* trigonal HfPtTe4 (space group #164), point defect Hf_Te⁰ (next to 3 Hf), calculated in a cell of 24 atoms: HISS N(E) within ~0.4 eV of EF 0.329 states/eV per atom
* rhombohedral Pt5Cu3 (space group #166), point defect Va_Pt⁰ (site 2 of 3), calculated in a cell of 32 atoms: DFT (r2SCAN) N(E) within ~0.4 eV of EF 0.661 states/eV per atom
* orthorhombic Fe2Pt3Ni3 (space group #22), point defect Ni_Pt⁰ (next to 4 Fe, 4 Ni and 4 Pt), calculated in a cell of 32 atoms: WC N(E) within ~0.4 eV of EF 0.900 states/eV per atom, spin polarisation near the Fermi level -56.01 %, total magnetic moment per cell 38.4 Bohr magnetons, max. atomic spin moment ms 3.082 Bohr magnetons
* tetragonal CoPt5Ni4 (space group #123), point defect Zn_Pt (site 2 of 3), with 20% zinc: TM N(E) within ~0.4 eV of EF 1.120 states/eV per atom, spin polarisation near the Fermi level -36.04 %, total magnetic moment per cell 4.984 Bohr magnetons, max. atomic spin moment ms 1.942 Bohr magnetons
* rhombohedral Y2PTe (space group #160): optB88-vdW N(E) within ~0.4 eV of EF 0.434 states/eV per atom
* cubic BeCu (space group #221), point defect Fe_Be, 1/16 substitution: hybrid DFT (HSE06) N(E) within ~0.4 eV of EF 0.242 states/eV per atom, spin polarisation near the Fermi level -9.90 %, total magnetic moment per cell 2.74 Bohr magnetons, max. atomic spin moment ms 3.190 Bohr magnetons
* MnB (space group I41/amd), V substituting for Mn, 1 in 16: r2SCAN+rVV10 N(E) within ~0.4 eV of EF 0.379 states/eV per atom, spin polarisation near the Fermi level 10.63 %, total magnetic moment per cell 32.25 Bohr magnetons, max. atomic spin moment ms 2.370 Bohr magnetons
* tetragonal Sr2Ir3CuGa4 (space group #115): r2SCAN+SOC N(E) within ~0.4 eV of EF 0.441 states/eV per atom
* monoclinic PdAgCu4Sn2 (space group #6), point defect Va_Sn⁰ (site 2 of 2), calculated in a cell of 32 atoms: DFT (r2SCAN) N(E) within ~0.4 eV of EF 0.312 states/eV per atom
* orthorhombic Ta3Cu2AuZn6 (space group #65): DFT (r2SCAN) N(E) within ~0.4 eV of EF 0.343 states/eV per atom, isotropic shear modulus μ (Hill approximation) 63.11 GPa, polycrystalline Young's modulus (Hill) 166.3 GPa, ΔE_mix vs. P4/mmm TaCuZn2 and P4/mmm TaAuZn2 0.621 meV/atom, νH 0.317, longitudinal wave speed cL in a polycrystal 4.458 km/s
* monoclinic Ca2FePbO6 (space group #14), point defect Li_Ca, 1/8 substitution: DFT (PBEsol) (remark: not the ground state; doubtful: the moment doesn't fit the electron count, so bands are partly filled on this k-mesh) N(E) within ~0.4 eV of EF 0.321 states/eV per atom, spin polarisation near the Fermi level -55.57 %, total magnetic moment per cell 10.01 Bohr magnetons, max. atomic spin moment ms 2.071 Bohr magnetons
* monoclinic TiPt3S3Se5 (space group #8), point defect Va_Se⁰ (site 5 of 5), calculated in a cell of 24 atoms: rVV10 N(E) within ~0.4 eV of EF 0.343 states/eV per atom
* Y2CoPtC (space group P4/mmm): HSE12 N(E) within ~0.4 eV of EF 0.331 states/eV per atom
* monoclinic Ti4Nb3 (space group #11), point defect Va_Nb⁰ (site 1 of 3), calculated in a cell of 28 atoms: DFT (r2SCAN) N(E) within ~0.4 eV of EF 1.387 states/eV per atom
* hexagonal Cu10Sn3 (space group #176), point defect As_Sn, 1/6 substitution: rev-vdW-DF2 N(E) within ~0.4 eV of EF 0.247 states/eV per atom
* tetragonal CoCu2Al2 (space group #107): r2SCAN+rVV10 N(E) within ~0.4 eV of EF 0.439 states/eV per atom, spin polarisation near the Fermi level -24.09 %, max. atomic spin moment ms 0.941 Bohr magnetons